DFT results

At the DD-PBE0 on HSE06 geometries level, C on O's site next to interstitial H in HfO2 (Pca21) (charge 0, spin 1/2, on the O site with 3 Hf at a mean 2.10 Å, about C1 symmetry) (remark: this charge is never the stable one; the electron may be partly the host's own) shows a total spin population on the C atoms of 0.65 electrons, a total spin population on the H atoms of 0.06 electrons, a total spin population on the Hf atoms of 0.11 electrons and a total spin population on the O atoms of 0.18 electrons.